First-principles data

Q: What does DFT-PBEsol give for Ru45Ta30N25 with an amorphous structure (rapidly cooled from the liquid state) (remark: a learned potential made the glass)?
A: The separation of the closest pair of N atoms is 2.44 Å, the shortest d(N–Ta) is 1.94 Å, the shortest d(N–Ru) is 1.91 Å, the separation of the closest pair of Ta atoms is 2.73 Å, the shortest d(Ta–Ru) is 2.37 Å and the separation of the closest pair of Ru atoms is 2.34 Å.